DFT results

| compound | case | method | remark | result |
|---|---|---|---|---|
| α-cristobalite SiO2(101) surface with 4.9 single silanol groups per nm² | band of the antisymmetric Si-O stretch of O bonded to two Si (one mode per cell) at the reacting site after the step O-SiH2I* + H2O → O-SiH2(OH)* + HI (earlier: SiH2I2 binds at O-H and loses I as HI), computational cell 1.6 nm² in area | rev-vdW-DF2 | the product may have lower forms | mean length of the stretching bonds 1.623 Å |
| silicon (001) (clean, 2x1 reconstruction) | band of the antisymmetric Si-H stretch of SiH3 bonded to Sn (one mode per cell) at the reacting site after the step SiH4(g) → SiH3* + H* (at the two atoms of one dimer (bare Si and bare Sn)), computational cell 2.4 nm² in area | r2SCAN+rVV10 | the product may have lower forms | mean length of the stretching bonds 1.482 Å; Cartesian force constant between the bond's two atoms (along the bond) 17.0 eV/Å² |